First-principles data

Calculations on Sc4InN5 (space group R-3m) (+1.5% biaxial strain in the (0001) plane) with GGA-PBEsol yield a V/N of 12 Å3/atom.